Boltzmann equation in r2SCAN predicts that MgMn2Sb2 (P-3m1) (remark: without scattering by spins) has a max-to-min anisotropy ratio of the phonon thermal conductivity at room temperature from r²SCAN BTE calculations of 1.16, a lattice thermal conductivity along the least conductive direction at room temperature (BTE, r2SCAN) of 1.41 W m-1 K-1 and an orientationally averaged κ_lat at room temperature from r2SCAN of 1.56 W m-1 K-1.